DFT results

(10-10) face of beta-Si3N4 carrying 4.5 NH2 sites and 4.5 NH sites per nm², band of the Si-N stretch of NH2 bonded to Si (mixed with the motion of the slab's own bonds; 6 modes per cell) at the reacting site before the step N-H* + HfCl4 → N-HfCl3* + HCl, 1.3 nm² per periodic cell; r2SCAN+rVV10; mean length of the stretching bonds 1.729 Å; Cartesian force constant between the bond's two atoms (along the bond) 19.7 eV/Å²; share of the named motion in the band 77 %
a-InGaZnO4 surface at a coverage of 6.9 OH/nm², band of the antisymmetric Hf-Cl stretch of Cl bonded to Hf (one mode per cell) at the reacting site after the step O-H* + O-HfCl3* → (O)2HfCl2* + HCl (earlier: HfCl4 binds at O-H and loses Cl as HCl), 1.2 nm² per periodic cell; GGA-PBEsol (remark: one small patch, and a learned potential made the glass; the product may have lower forms); mean length of the stretching bonds 2.345 Å
otherwise hydrogen-terminated Si(110) surface, band of the Si-H stretch of SiH bonded to three Si (3 modes per cell) beside the reacting site before the step SiHCl3(g) → SiCl3* + H* (at two bonded surface atoms (bare Si and bare Si)), 1.3 nm² per periodic cell; r2SCAN+rVV10; mean length of the stretching bonds 1.496 Å; Cartesian force constant between the bond's two atoms (along the bond) 15.7 eV/Å²
low-cristobalite SiO2(101) (single-silanol coverage: 4.9 nm⁻²), band of the Si-O stretch of OH bonded to Si (mixed with the bend of OH bonded to Si; motion of the slab's own bonds; the lower in wavenumber of 2 such; one mode per cell) at the reacting site after the step O-HfCl3* + iPrOH → O-HfCl2(OiPr)* + HCl (earlier: HfCl4 binds at O-H and loses Cl as HCl), 1.6 nm² per periodic cell; r2SCAN+rVV10 (remark: the product may have lower forms); mean length of the stretching bonds 1.622 Å; Cartesian force constant between the bond's two atoms (along the bond) 27.1 eV/Å²; share of the named motion in the band 57 %